DFT results

compound & symmetry & theory & result \\
\hline
Ni3Sn7 & Im-3m & linear response in PBEsol & electron-phonon coupling λ 0.645 \\
Mg2Cd2TeS3 & C2 & HSEsol & magnetic moment 0.0 μB/atom \\